DFT results

Q: What does B1WC give for Bi$_2$O$_2$Se (I4/mmm)?
A: The calculated VBM–CBM gap is 1.29 eV.